Simulation summary

Calculations on a Sc–H defect pair (Sc_Hf–H_i) in baddeleyite-type hafnia (charge -1, spin 1/2, about C1 symmetry, nucleus: Hf with 7 O at 2.09 to 2.24 Å and 1 H at 2.35 Å, with the most spin) with DFT-HSE06 (remark: hardly checked against measurements for such a metal; this charge is never the stable one; the orbital term is left out, and may be large; the isotropic part lacks core polarization) yield a principal ¹⁷⁷Hf hyperfine value (smallest in size) of -11.5 MHz, a principal ¹⁷⁷Hf hyperfine value (middle in size) of -25.4 MHz and a principal ¹⁷⁷Hf hyperfine value (largest in size) of -30.9 MHz. Calculations on an O atom (bonded to 3 Al at 1.77 to 1.81 Å; 4.1 Å from the defect's centre; 4.4 Å into the amorphous Al2O3 from the interface at the C face (000-1) of 4H-SiC) at an O vacancy (charge +2; 2.1 Å into the amorphous Al2O3 from the interface at the C face (000-1) of 4H-SiC) in a stack of Al2O3/4H-SiC(0001) with PBEsol ΔSCF on HSE06 geometries (remark: atoms' shifts narrowly missed their lab check; one small model of the interface; includes a wider rearrangement of the stack) yield a core-level O 1s binding-energy shift (relative to the same atom without the defect) of 1.76 eV, an initial-state part of the O 1s shift (relative to the same atom without the defect) of 1.75 eV and a final-state (screening) part of the O 1s shift (relative to the same atom without the defect) of 0.01 eV. With DFT-r2SCAN, we obtain for S_i diffusion in trigonal Ta2N (ditantalum nitride) (P-31m) (ground state S on an N site with that N atom ejected, highest saddle for diffusion in the (001) plane, S coordinated by 6 Ta and 2 N, host Ta relaxed off lattice sites) (remark: rough, from a coarse k-mesh) a relaxation volume of 14.6 Å³. Calculations on a Ga vacancy with added 2 H near the interface of amorphous Al2O3 on amorphous InGaZnO4 (in the amorphous InGaZnO4, 2.2 Å away from interface 1) with DFT-r2SCAN (remark: one site in one model; shallow levels aren't counted; the passivant doesn't stay bonded at the defect; includes a wider rearrangement of the stack) yield a stable charge with the Fermi level at the VBM of amorphous InGaZnO4 of 5 e and a stable charge with the Fermi level at the CBM of amorphous InGaZnO4 of -1 e. With HSE06 ΔSCF on r2SCAN geometries, we obtain for an O atom (neighbours Ga at 1.87 Å (which has 4 O), Ga at 1.92 Å (3 O), Zn at 2.02 Å (4 O), In at 2.31 Å (6 O); 3.04 Å from the defect) at interstitial H (charge -1; as H on metal; nearest metals Ga at 1.5 Å, Zn at 2.3 Å, Ga at 3.1 Å, Ga at 3.2 Å and Ga at 3.2 Å) in amorphous mixed oxide of indium, gallium and zinc in the atomic proportions 1:2:1 (remark: not checked against measurements; a learned potential made the glass; usually not the lowest form at this charge; without the cell's charged background, about 0.2 eV higher per unit of positive charge) a core-level O 1s binding-energy shift (relative to its element's mean in the defect-free film) of 0.77 eV. With r2SCAN+rVV10, we obtain for a vacuum-separated Hf0.5Zr0.5O2 (101) slab containing 8 cation planes and constructed from the non-centrosymmetric orthorhombic structure (space group Pca2_1) (P_s along c, interleaved Hf and Zr atomic layers, double-sided H2O adsorption, 3 per side per 37 Å² cell) (remark: not checked against measurements; it may have no barrier to the lower form; sensitive to the arrangement of H; only metastable; the k-mesh can miss a band edge) an ionisation energy (polarization's positive face) of 4.29 eV and an electron affinity (polarization's positive face) of 1.13 eV. With ωB97M-V//r2SCAN+rVV10, we obtain for a neutral P atom on As's site in clean (110) face of InAs (1.57 nm² surface cell) (remark: r2SCAN+rVV10 missed its lab check) a segregation energy from the sixth atomic layer to the top atomic layer (negative if favourable) of 0.17 eV, a segregation energy from the sixth atomic layer to the second atomic layer (negative if favourable) of 0.00 eV, a segregation energy from the sixth atomic layer to the third atomic layer (negative if favourable) of 0.03 eV and a segregation energy from the sixth atomic layer to the fourth atomic layer (negative if favourable) of 0.00 eV. Calculations on one CO molecule on free-standing monolayer h-BN with a triangular 16-atom hole (ten B and six N) whose 12 rim atoms are replaced by O (the relaxed defect's two sides differ, and one is called the upper, in its physisorption well on the upper side) with r2SCAN+rVV10 yield a height of its centre of mass above the sheet's mid-plane of 2.83 Å, a lateral distance of its centre of mass from the defect's centre of 4.37 Å, an angle between the line from the molecule's O to its C and the normal that points away from the sheet of 93 degrees, a Bader charge of the molecule of 0.00 e, a shortest distance from the molecule's C to the sheet's O of 3.04 Å and a shortest distance from the molecule's C to the sheet's B of 3.37 Å. With ωB97M-V/C-PCM//B3LYP-D4, we obtain for the aqueous-phase reaction [SiH2(OH)(BH3)]⁻ + S(O)2(OH)(OOH) → [SiH2(OH)(OBH3)]⁻ + H2SO4 (purely implicit solvation in pure water, undissociated molecules at 1 M) (remark: checked against only a few measurements) a Gibbs energy of reaction at 25 °C of -496.9 kJ/mol. With rev-vdW-DF2, we obtain for *CHC(O)CHC(O)O → *CC(O)CHC(O)O + *H over Rh(100) (remark: not checked against measurements) a reaction energy (each species adsorbed separately) of -0.03 eV. Calculations on the reaction Ga(C2H5)3(g) → Ga(C2H5)2* + C2H5* (dissociative adsorption; Ga(C2H5)2 goes to the N atom and C2H5 to the Al atom) at two top atoms that face each other across a trough (bare Al and bare N) on clean AlN(10-10) (1.23 nm² cell) with transition-state theory on HSE06-D3(BJ)//r2SCAN+rVV10 (remark: r2SCAN+rVV10 missed its lab check on barriers; a higher saddle may lie on the way) yield a log10 of the rate constant of crossing the barrier in s⁻¹ (from the adsorbed state, 1100 °C) of 11.2, a log10 of the rate constant of crossing the barrier in s⁻¹ (from the adsorbed state, 1350 °C) of 11.5 and a log10 of the rate constant of crossing the barrier in s⁻¹ (from the adsorbed state, 1600 °C) of 11.8. Calculations on an In atom (neighbours O at 2.04, 2.04, 2.06 and 2.06 Å; nearest metal Ga at 3.16 Å; 2.24 Å from the defect) at an O vacancy (charge +2; the missing O was bonded to 2 In and 2 Zn; nearest metals Zn at 2.2 Å, In at 2.2 Å, Zn at 2.6 Å, In at 2.6 Å and Ga at 3.3 Å) in amorphous mixed oxide of indium, gallium and zinc in the atomic proportions 5:1:6 with LAK ΔSCF on r2SCAN geometries (remark: not checked against measurements; a learned potential made the glass; without the cell's charged background, about 0.2 eV higher per unit of positive charge) yield a core-level In 3d binding-energy shift (relative to its element's mean in the defect-free film) of 0.66 eV. Calculations on an O atom (neighbours Zn at 1.97 Å (which has 4 O), Zn at 1.97 Å (5 O), Zn at 1.98 Å (4 O), Zn at 2.05 Å (5 O); 2.53 Å from the defect) at interstitial H (charge -1; as H on metal; nearest metals Zn at 1.6 Å, Zn at 1.7 Å, Zn at 2.7 Å, Zn at 2.9 Å and Zn at 3.0 Å) in amorphous gallium zinc oxide with an atomic Ga:Zn ratio of 1:5 with DFT-r2SCAN (remark: such values missed their lab check; a learned potential made the glass; usually not the lowest form at this charge; includes a lasting rearrangement of the glass) yield a quadrupole coupling C_Q of ¹⁷O of 2.98 MHz and a field-gradient asymmetry η of 0.55. Calculations on a C atom (in C6H18N3Ti; bonded to 3 H and N; one of 6 alike) of the adsorbed product of the step O-H* + Ti(NMe2)4 → O-Ti(NMe2)3* + HNMe2 on bixbyite (Ia-3) Y2O3 with a hydroxylated (111) face carrying bridging OH at an areal density of 3.1 nm⁻² (0.52 nm⁻² coverage) with PBEsol ΔSCF on r2SCAN+rVV10 geometries (remark: its lab check passed, but had no case like this; the product may have lower forms) yield a core-level C 1s binding energy (from the vacuum level of the adsorbate-free surface, calibrated to one measured line) of 289.74 eV. With HISS, we obtain for a vacancy–H defect pair (V_N–H_i) in β-silicon nitride (at the N site with 3 Si neighbors (average distance 1.74 Å), spin moment 1 μB in the -1 charge state and 0 μB in the -2 charge state, with the -2 charge state in a metastable structure) (remark: one charge is never the lowest (negative U); such barriers missed their lab check, and real ones can be far lower) a classical capture barrier from the configuration-coordinate curves (electron capture at charge -1) of 0.15 eV, a Marcus capture barrier (electron capture at charge -1) of 0.14 eV and a Marcus capture barrier (hole capture at charge -2) of 2.46 eV. With TASK on r2SCAN geometries, we obtain for tellurium-doped AlSb (F-43m) with a dopant concentration of 5.4×10²⁰ atoms/cm³ (3.12% of the antimony replaced) (periodically arranged neutral impurities, cell dimensions from r2SCAN+rVV10 for the undoped crystal, no spin-orbit interaction) (remark: not checked against measurements; the sampled k-points may miss some valleys) a Fermi level above the conduction band edge (undoped host with as many electrons in jellium) of 0.193 eV. With r2SCAN ΔSCF, we obtain for a Ga–Si defect pair (Ga_Ge–Si_Ge) in rutile germania (P42/mnm) (charge -1, atom: Si with 6 O at 1.75 to 1.86 Å, part of the defect) (remark: such values missed their lab check; the frozen core may make Si's shifts 10 to 20% too large) a core-level Si 2p binding-energy shift (relative to Si on Ge's site at charge 0) of -0.49 eV, an initial-state part of the Si 2p shift (relative to Si on Ge's site at charge 0) of -0.51 eV and a final-state (screening) part of the Si 2p shift (relative to Si on Ge's site at charge 0) of 0.02 eV. With r2SCAN on HSE06 geometries, we obtain for a Sc–N defect pair (Sc_Ga–N_i) in GaN (gallium nitride) (charge +1, spin 1, about Cs symmetry, nucleus: Sc with 6 N at 2.03 to 2.64 Å, part of the defect, 2.12 Å from the atom with the most spin) (remark: not checked against measurements) a quadrupole coupling eQVzz/h of ⁴⁵Sc of -40.9 MHz. Calculations on polar orthorhombic (Pca21) Hf0.5Zr0.5O2 ((101) epitaxial film, biaxial strain of -2%, alloy modelled by one Hf16Zr16O64 SQS, spatially uniform switching by oxygen transit through the metal planes, via Pbcm) with HSE06 on r2SCAN+rVV10 geometries yield a theoretical band gap (at the transition state) of 5.72 eV. With BEEF-vdW on rev-vdW-DF2 geometries, we obtain for an ordered monolayer of the alkyne C14H26 (R-C≡CH → RCC* + ½ H2, R = dodecyl) on bare Pt(111) substrate (surface density 5 molecules per nm², 1 in each cell) (remark: this kind of calculation missed its lab check; such changes were mostly too negative) a change in work function on coating of -2.16 eV. With r2SCAN+rVV10, we obtain for the band of the wag of GeH2 bonded to two Ge (one mode per cell) at the reacting site after the step Ge2H6(g) → Ge2H5* + H* (at the two atoms of one dimer (bare Ge and bare Ge)) on Si(001)-(2×1) slab with the remaining surface sites passivated by hydrogen (cell area 2.4 nm²) (remark: the product may have lower forms) a harmonic wavenumber of 607 cm-1 and a harmonic wavenumber with D in place of H of 438 cm-1. With PBEsol on r2SCAN+rVV10 geometries, we obtain for a freestanding ZnO thin film with (0001) orientation and 6 cation layers derived from the wurtzite structure (P63mc) ((2×2) cell, OH⁻(ads) on the (+) face, H⁺(ads) on the (−) face, 4 of each per 36 Å²) (remark: not checked against measurements; unsure, as the film's gap is nearly or fully closed in r2SCAN+rVV10; without spin, though a triplet is lower in r2SCAN+rVV10; includes the effect of the field from its faces' net charge; the bare film is only metastable) an energy change from the bare film (per pair of charges put on the faces, taking up H2O, negative if favorable) of -0.654 eV. Calculations on the ligand transfer F* + AlCl(CH3)2 → Cl* + AlF(CH3)2, which hands Cl to a top Ga atom (originally bonded to 3 F and 2 O) on fluorinated β-Ga2O3(010) with 11.6×10¹⁴ F/cm² (1.37 nm² surface cell) with r2SCAN+rVV10 (remark: this method missed its lab check on barriers; a higher saddle may lie on the way; a lower path may exist; a more strongly bound state lies off this path; the ligand ends on another atom; the surface is metastable, as it has a lower form) yield an overall barrier (largest rise from any state to a later one, desorption included) of 1.87 eV. Calculations on fluorine loss from adsorbed SiH2F2 (SiH2F2* → SiH2F* + F*) on the Ni/Si-terminated NiSi(010) slab with bulk axes b < a < c with harmonic transition-state theory on r2SCAN+rVV10//rev-vdW-DF2 (remark: the same calculation in rev-vdW-DF2 missed its lab check on barriers; a bond is so stretched that an adsorbate may be little more than its pieces) yield a log10 of the backward rate constant in s⁻¹ (300 °C, per site at unit coverages) of 0.3.